Computed values

Crystal  Symmetry  Theory  Volume [Å³/atom]
tetragonal Ti<sub>4</sub>MoCu<sub>3</sub>  P4/mmm, #123  EAM (force field)  15.2